We ran DFT (r2SCAN) on the (110) surface of Mn3Co20B6 [Fm-3m] (ending in Co over 4 Co and, on the other side, ending in Mn3Co6B2 over Co) and found that its mean specific surface energy is 2.50 J/m^2 and its average isotropic surface stress (positive = tensile) is 2.0 N/m.
We ran DFT (r2SCAN) on Al5AgS8 (311) [#216] (Al-terminated, with 2 S beneath and, on the other side, S-terminated, with S, Al and 2 Al beneath) and found that its mean specific surface energy is 0.49 J/m^2 and its average isotropic surface stress (positive = tensile) is 0.5 N/m.